First-principles data

According to vdW-DF2, GdVO4 [I41/amd] has a spin moment per Gd atom of 6.84 Bohr magnetons. At the optB86b-vdW level, gadolinium ferroborate [#155] shows a spin moment per Gd atom of 6.82 Bohr magnetons and a spin moment per Fe atom of 3.77 Bohr magnetons. According to rev-vdW-DF2, GdRh2 [#227] has a spin moment per Gd atom of 6.97 Bohr magnetons. At the LDA level, GdAgGe [P-62m] shows a spin moment per Gd atom of 6.95 Bohr magnetons.